We ran RPA@r2SCAN on rhodium silver germanide (Rh₂AgGe) (P4/mmm) (ordering with P4/mmm symmetry, 67% of pairs unlike) and found that its energy relative to the Fm-3m order is 75.62 meV/atom.